Computed values

Formula	Symmetry	Method	Remark	net magnetic moment μ [μB/atom]
CsLaCdTe3	Cmcm	r2SCAN meta-GGA	-	0.00
FeAlO<sub>4</sub>H<sub>2</sub>	Pm	r²SCAN+rVV10	-	0.00
Cu3PSe3S	Pmn21	r2SCAN meta-GGA	-	0.00
Sn<sub>2</sub>In<sub>2</sub>Sc	Cmmm	GGA-PBE	-	0.00
LiPtH2	P4/mmm	GGA-PBEsol	-	0.00
Hf3NiZn3Ga2	P-62m	r2SCAN meta-GGA	-	0.00
Zn<sub>3</sub>Ni<sub>2</sub>Ca	P6/mmm	r2SCAN meta-GGA	-	0.00
BeOsTh	I4<sub>1</sub>md	r²SCAN+rVV10	-	0.00
LiNbB4	Pmmm	GGA-PBE	-	0.00
ordered PtGe<sub>0.5</sub>Si<sub>0.5</sub>Se	R3	r²SCAN+rVV10	-	0.00
BiSb	R-3m	r2SCAN meta-GGA	-	0.00
InCdLiS<sub>2</sub>	P3m1	GGA-PBEsol	-	0.00
TlZnCuP<sub>4</sub>	F222	r²SCAN+rVV10	-	0.00
FeTlS<sub>2</sub>	P4<sub>2</sub>/mmc	r²SCAN+rVV10	-	0.00
In<sub>2</sub>O<sub>5</sub>C	Cm	HSE06 hybrid DFT	-	0.00
Hf2H	P3m1	rev-vdW-DF2	-	0.00
ScYS<sub>2</sub>	P6<sub>3</sub>/mmc	r2SCAN meta-GGA	-	0.00
gamma''-Ni<sub>3</sub>Nb	-	r2SCAN meta-GGA	-	0.00
BeAuAlO3	R3m	r2SCAN meta-GGA	-	0.00
TlPd	Pm-3m	r2SCAN meta-GGA	-	0.00
InPoBr	Pmmn	r2SCAN meta-GGA	-	0.00
SbPI<sub>6</sub>	R3	r²SCAN+rVV10	-	0.00
NiPtS2	Pmmm	r2SCAN meta-GGA	-	0.00
ThMo2B6	Immm	r2SCAN meta-GGA	-	0.00
monoclinic MoO2	P21/c	r2SCAN meta-GGA	the magnetic order is undecided	0.00
MgBaGe	P4/nmm	r²SCAN+rVV10	-	0.00
Hf<sub>3</sub>NaCs<sub>4</sub>H<sub>2</sub>F<sub>19</sub>	P2<sub>1</sub>/m	r2SCAN meta-GGA	-	0.00
CsGaCr2O8	P-3m1	r2SCAN meta-GGA	-	0.00
KSmSe2	R-3m	r²SCAN+rVV10	4f moments left out	0.00
KAuTe	Pmma	r²SCAN+rVV10	-	0.00
Y5Pt3	P4/ncc	r2SCAN meta-GGA	the magnetic order is undecided	0.05
S<sub>3</sub>Cl<sub>2</sub>	C2	r²SCAN+rVV10	-	0.00